Simulation summary

In3Ta6C4 (0001) surface (P-6m2, hexagonal) / PBEsol / surface energy σ 1.0 J/m2
lanthanum lutetium oxide (LaLuO3) (R-3, rhombohedral), (11-20) surface plane / r²SCAN / surface energy σ 1.1 J/m2